Computed values

Q: What does HSE06 hybrid DFT give for the (101) face of CaCl2 (calcium chloride) (P42/mnm) (3.5 Å film)?
A: The mean distance to the nearest neighbour is 2.670 Å, the distance between the film's outermost nuclei is 1.726 Å and the shortest distance between two atoms is 2.670 Å.

Task: estimate the HISS+SOC result for the (110) ordered LaIn0.5Ga0.5 surface (P4/mmm) (5.4 Å film).
Answer: computed band gap 0.00 eV

Q: What does DFT-LDA give for a 2D sheet of ordered HfS0.5Se1.5 (P21/m) (1 layer)?
A: The electron affinity is 5.25 eV.

Q: What does HSE12 give for the (010) face of Rb2Se5 (rubidium selenide) (C2/m) (17.0 Å film)?
A: The electron affinity is 2.96 eV.

Task: estimate the r2SCAN meta-GGA result for SrCaHf2Sb4 (strontium calcium hafnium antimonide) (P2/m).
Answer: density of states within about 0.4 eV of the Fermi level 0.190 states/eV per atom and energy of mixing from CaHfSb2 and SrHfSb2 in the R-3m structure 5.941 meV/atom

Task: estimate the HSE06 hybrid DFT result for a neutral O interstitial in CaMg3Bi3 intermetallic (R-3) (28-atom cell).
Answer: density of states within about 0.4 eV of the Fermi level 0.253 states/eV per atom

Q: What does DFT (PBEsol) give for LaGe3 (lanthanum germanide) (R-3m)?
A: The bulk modulus is 75 GPa.

Q: What does DFT (PBEsol) give for a neutral Mg vacancy in CaMg2MnSe4 (Fmmm) (32-atom cell, from the pure elements)?
A: The formation energy is 2.62 eV.

Task: estimate the LAK result for a neutral Zr-on-Bi antisite in Hf3Zr3AlBi2 (P-62m) (27-atom cell, from the pure elements) (remark: doubtful: it includes the strain energy of another functional's geometry).
Answer: formation energy 3.03 eV

Q: What does r2SCAN meta-GGA give for a neutral Ga-on-La antisite in La2GaAl7 (P-4m2) (30-atom cell, from the pure elements)?
A: The formation energy is 3.38 eV.

Q: What does r2SCAN meta-GGA give for the (110) face of NaAgC2 (sodium silver carbide) (P4/mmm) (15.8 Å film)?
A: The surface energy is 0.22 J/m².

Task: estimate the r2SCAN meta-GGA result for Ba2HgO3 (barium mercury oxide) (C2/c).
Answer: volume 19.5 Å³ per atom